First-principles data

* Mg7Ga4 (space group P-6m2), Si atom occupying a Ga lattice site (11-fold site), sublattice concentration 1/12: r2SCAN+SOC substitution energy 0.31 eV